First-principles data

In the lab, unstrained CuGaS2 (I-42d) shows an electron mass of 0.13 m_e (phase-shift-difference).
Task: estimate the LDA result for chalcopyrite copper thiogallate (-0.75% uniaxial strain parallel to [100]).
Answer: conduction-band effective mass 0.15 m_e

Q: What does r2SCAN give for Pb₅HgS₆ (space group C2/m)?
A: The conduction-band effective mass is 0.22 m_e.

Q: What does PBEsol give for AgAl₃P₂Se₂ (space group P4̄m2) (with the lattice vectors of AgAl₃As₂Se₂)?
A: The conduction-band effective mass is 0.15 m_e.

Task: estimate the MGGAC result for Y2Si2Se7 (space group C2/m).
Answer: conduction-band effective mass 0.37 m_e